Simulation summary

DFT-HSE06 gives Ag3AsSe4 in Pmn21 a calculated direct gap Eg^dir of 0.97 eV.